{"compound": "HfSSe₇Zr₃", "space_group": "P3m1", "method": "HSE06+D3(BJ)", "calculated Eg (direct) [eV]": 1.492, "hole effective mass mh* harmonically averaged over directions [m0]": 0.393}